First-principles data

When magnesium thioaluminate (R$\bar{3}$m, No. 166) is calculated with r2SCAN+D3(BJ), the elastic constant C13 is 14.03 GPa, the elastic constant C33 is 49.15 GPa, the elastic constant C44 is 13.48 GPa and the Poisson's ratio (Hill average) is 0.261.
We ran r2SCAN on AgTlO$_2$ (R$\bar{3}$m, No. 166) and found that its elastic constant C13 is 82.90 GPa, its elastic constant C33 is 263.3 GPa, its elastic constant C44 is 5.81 GPa and its Poisson's ratio (Hill average) is 0.415.
When FeIr4Al3 (P4/mmm) is calculated with r2SCAN, the elastic constant C13 is 192.1 GPa, the elastic constant C33 is 371.6 GPa, the elastic constant C44 is 145.8 GPa, the largest spin moment on one atom is 3.441 μB, the Poisson's ratio (Hill average) is 0.305 and the longitudinal speed of sound in a polycrystal is 5.366 km/s.
When AgIn$_4$I$_5$ (R$\bar{3}$m, No. 166) is calculated with r2SCAN, the elastic constant C13 is 16.77 GPa, the elastic constant C33 is 25.71 GPa, the elastic constant C44 is 10.69 GPa, the Poisson's ratio (Hill average) is 0.410, the longitudinal speed of sound in a polycrystal is 2.145 km/s and the transverse speed of sound in a polycrystal is 0.837 km/s.
When TiWAl$_{10}$ (P312, No. 149) is calculated with PBEsol, the elastic constant C13 is 63.28 GPa, the elastic constant C33 is 227.2 GPa, the elastic constant C44 is 84.73 GPa, the largest spin moment on one atom is 0.305 μB, the Poisson's ratio (Hill average) is 0.245 and the longitudinal speed of sound in a polycrystal is 6.815 km/s.
When ordered TiIn$_{0.5}$Ga$_{0.5}$ (P4/mmm, No. 123) is calculated with r2SCAN, the elastic constant C13 is 74.91 GPa, the elastic constant C33 is 188.7 GPa, the elastic constant C44 is 90.89 GPa, the Poisson's ratio (Hill average) is 0.252, the longitudinal speed of sound in a polycrystal is 5.526 km/s and the transverse speed of sound in a polycrystal is 3.181 km/s.
We ran r2SCAN on TiRu$_3$ (I4/mmm, No. 139) and found that its elastic constant C13 is 215.9 GPa, its elastic constant C33 is 352.6 GPa, its elastic constant C44 is 138.4 GPa, its Poisson's ratio (Hill average) is 0.337, its longitudinal speed of sound in a polycrystal is 6.171 km/s and its transverse speed of sound in a polycrystal is 3.059 km/s.
We ran PBEsol on AlB2-type niobium diboride (P6/mmm, No. 191) and found that its elastic constant C13 is 193.9 GPa, its elastic constant C33 is 469.8 GPa, its elastic constant C44 is 235.3 GPa, its Poisson's ratio (Hill average) is 0.210, its longitudinal speed of sound in a polycrystal is 9.223 km/s and its transverse speed of sound in a polycrystal is 5.585 km/s.
When CdTaNi$_2$ (P4/mmm, No. 123) is calculated with r2SCAN, the elastic constant C13 is 96.98 GPa, the elastic constant C33 is 198.0 GPa, the elastic constant C44 is 55.14 GPa, the Poisson's ratio (Hill average) is 0.323, the longitudinal speed of sound in a polycrystal is 4.412 km/s and the transverse speed of sound in a polycrystal is 2.256 km/s.
When Ba$_5$Sb$_2$OSe (P4/mmm, No. 123) is calculated with PBEsol, the elastic constant C13 is 20.67 GPa, the elastic constant C33 is 71.17 GPa, the elastic constant C44 is 17.12 GPa, the Poisson's ratio (Hill average) is 0.262, the longitudinal speed of sound in a polycrystal is 3.546 km/s and the transverse speed of sound in a polycrystal is 2.014 km/s.
We ran HSE06 on Hf$_2$FeIr$_2$CoGa$_2$ (P$\bar{4}$m2, No. 115) and found that its elastic constant C13 is 150.5 GPa, its elastic constant C33 is 303.3 GPa, its elastic constant C44 is 120.1 GPa, its largest spin moment on one atom is 1.632 μB, its Poisson's ratio (Hill average) is 0.287 and its longitudinal speed of sound in a polycrystal is 4.899 km/s.
We ran PBEsol on Rb3K2LiP2 (R-3m) and found that its elastic constant C13 is 4.13 GPa, its elastic constant C33 is 37.26 GPa, its elastic constant C44 is 4.55 GPa, its Poisson's ratio (Hill average) is 0.288, its longitudinal speed of sound in a polycrystal is 3.168 km/s and its transverse speed of sound in a polycrystal is 1.728 km/s.
When ZrMnPd$_6$ (P4/mmm, No. 123) is calculated with r2SCAN, the elastic constant C13 is 145.8 GPa, the elastic constant C33 is 226.4 GPa, the elastic constant C44 is 96.97 GPa, the largest spin moment on one atom is 4.335 μB, the Poisson's ratio (Hill average) is 0.329 and the longitudinal speed of sound in a polycrystal is 4.968 km/s.
We ran r2SCAN on Na$_2$CdSiS$_4$ (I$\bar{4}$2m, No. 121) and found that its elastic constant C13 is 30.44 GPa, its elastic constant C33 is 66.59 GPa, its elastic constant C44 is 3.38 GPa and its Poisson's ratio (Hill average) is 0.403.
When InHF2 (P63/mmc) is calculated with r2SCAN, the elastic constant C13 is 21.10 GPa, the elastic constant C33 is 21.75 GPa, the elastic constant C44 is 0.67 GPa and the longitudinal speed of sound in a polycrystal is 2.690 km/s.
When Sc$_2$ZrPd (P4/mmm, No. 123) is calculated with vdW-DF-cx, the elastic constant C13 is 72.43 GPa, the elastic constant C33 is 119.0 GPa, the elastic constant C44 is 59.10 GPa, the Poisson's ratio (Hill average) is 0.293, the longitudinal speed of sound in a polycrystal is 5.118 km/s and the transverse speed of sound in a polycrystal is 2.770 km/s.
When Xe (P63/mmc) is calculated with r2SCAN+D3(BJ), the elastic constant C13 is 1.16 GPa, the elastic constant C33 is 6.34 GPa, the elastic constant C44 is 1.56 GPa and the Poisson's ratio (Hill average) is 0.240.
We ran PBEsol on GdPt$_3$Ge (P4mm, No. 99) (in the ScPt$_3$Ge lattice) and found that its elastic constant C13 is 90.71 GPa, its elastic constant C33 is 218.8 GPa, its elastic constant C44 is 50.76 GPa, its largest spin moment on one atom is 6.926 μB, its Poisson's ratio (Hill average) is 0.306 and its longitudinal speed of sound in a polycrystal is 3.984 km/s.
When SrBi$_2$S$_4$ (R$\bar{3}$m, No. 166) is calculated with LDA, the elastic constant C13 is 40.35 GPa, the elastic constant C33 is 70.46 GPa, the elastic constant C44 is 44.28 GPa and the Poisson's ratio (Hill average) is 0.265.
When Ag2CdSiSe4 (I-42m) is calculated with r2SCAN, the elastic constant C13 is 47.77 GPa, the elastic constant C33 is 68.98 GPa, the elastic constant C44 is 17.19 GPa, the Poisson's ratio (Hill average) is 0.379, the longitudinal speed of sound in a polycrystal is 3.699 km/s and the transverse speed of sound in a polycrystal is 1.633 km/s.
We ran PBEsol on Li2SiSeO6 (R3) (on the lattice of Li2SiTeO6) and found that its elastic constant C13 is -2.96 GPa, its elastic constant C33 is 77.92 GPa, its elastic constant C44 is 14.54 GPa and its Poisson's ratio (Hill average) is 0.230.
We ran HSE12s on TaZnAl2 (I4/mmm) and found that its elastic constant C13 is 62.02 GPa, its elastic constant C33 is 294.0 GPa, its elastic constant C44 is 109.4 GPa, its Poisson's ratio (Hill average) is 0.214, its longitudinal speed of sound in a polycrystal is 5.844 km/s and its transverse speed of sound in a polycrystal is 3.526 km/s.
We ran SG4 on Li5HF4 (R-3m) and found that its elastic constant C13 is 22.25 GPa, its elastic constant C33 is 139.2 GPa, its elastic constant C44 is 44.21 GPa, its Poisson's ratio (Hill average) is 0.184, its longitudinal speed of sound in a polycrystal is 7.466 km/s and its transverse speed of sound in a polycrystal is 4.646 km/s.
We ran PBEsol on In2Al4As5P (P3m1) and found that its elastic constant C13 is 35.55 GPa, its elastic constant C33 is 138.7 GPa, its elastic constant C44 is 27.63 GPa, its Poisson's ratio (Hill average) is 0.285, its Vickers hardness (empirical estimate) is 5.145 GPa and its longitudinal speed of sound in a polycrystal is 5.152 km/s.
We ran PBEsol on MgPtGa (I4mm) and found that its elastic constant C13 is 84.49 GPa, its elastic constant C33 is 139.2 GPa, its elastic constant C44 is 80.23 GPa and its Poisson's ratio (Hill average) is 0.346.
We ran HSE06 on Y$_2$PtZn (P4/mmm, No. 123) and found that its elastic constant C13 is 57.76 GPa, its elastic constant C33 is 127.0 GPa, its elastic constant C44 is 39.27 GPa, its Poisson's ratio (Hill average) is 0.293, its longitudinal speed of sound in a polycrystal is 4.094 km/s and its transverse speed of sound in a polycrystal is 2.215 km/s.
When tantalum(IV) sulfide (R3m, No. 160) (under an applied pressure of 6 GPa) is calculated with BEEF-vdW, the elastic constant C13 is 27.42 GPa, the elastic constant C33 is 110.7 GPa, the elastic constant C44 is 23.55 GPa and the Poisson's ratio (Hill average) is 0.274.
When Au$_3$Mg (I4/mmm, No. 139) is calculated with PBEsol, the elastic constant C13 is 123.7 GPa, the elastic constant C33 is 168.2 GPa, the elastic constant C44 is 51.37 GPa, the Poisson's ratio (Hill average) is 0.382, the longitudinal speed of sound in a polycrystal is 3.466 km/s and the transverse speed of sound in a polycrystal is 1.517 km/s.
We ran optPBE-vdW on Cs$_2$La$_2$TeSe$_3$ (P3m1, No. 156) and found that its elastic constant C13 is 19.02 GPa, its elastic constant C33 is 51.74 GPa, its elastic constant C44 is 17.34 GPa, its Poisson's ratio (Hill average) is 0.268, its longitudinal speed of sound in a polycrystal is 3.268 km/s and its transverse speed of sound in a polycrystal is 1.839 km/s.
When LaCr$_2$SiGeC (P4mm, No. 99) is calculated with PBEsol, the elastic constant C13 is 70.63 GPa, the elastic constant C33 is 261.8 GPa, the elastic constant C44 is 119.7 GPa, the largest spin moment on one atom is 0.347 μB, the Poisson's ratio (Hill average) is 0.194 and the longitudinal speed of sound in a polycrystal is 6.782 km/s.
When LaKSeTe (R3m, No. 160) is calculated with r2SCAN, the elastic constant C13 is 18.06 GPa, the elastic constant C33 is 42.83 GPa, the elastic constant C44 is 18.84 GPa, the Poisson's ratio (Hill average) is 0.245, the longitudinal speed of sound in a polycrystal is 3.506 km/s and the transverse speed of sound in a polycrystal is 2.036 km/s.
When CdAlPTe (R3m, No. 160) is calculated with PBEsol, the elastic constant C13 is 37.31 GPa, the elastic constant C33 is 120.1 GPa, the elastic constant C44 is 20.23 GPa, the Poisson's ratio (Hill average) is 0.313, the longitudinal speed of sound in a polycrystal is 4.423 km/s and the transverse speed of sound in a polycrystal is 2.309 km/s.